Formula & Symmetry & System & Method & V/N [A^3/atom] \\
\hline
CaPtSiGe$_2$ & I4mm, tetragonal & +2.4% isotropic strain within the (110) plane & r2SCAN & 19 \\
Hf$_2$LiIn & P4/mmm, tetragonal & - & WC & 19 \\
SrCa5O6 & C2/m & - & HSE06 & 14 \\
CaZn$_2$AlSi & Imm2, orthorhombic & - & PBEsol & 18 \\
PtPd$_2$Cu & P4/mmm, tetragonal & - & HSEsol & 14 \\
HgPbSSe & P6$_3$mc, hexagonal & - & PET-OMat-S (machine-learned potential) & 33 \\
Ni$_2$Ge$_2$STe$_3$ & R3m, rhombohedral & - & r2SCAN & 23 \\
zinc-blende SiGe & F-43m & +3.6% biaxial strain in the (111) plane & PET-OMAD-S (machine-learned potential) & 22 \\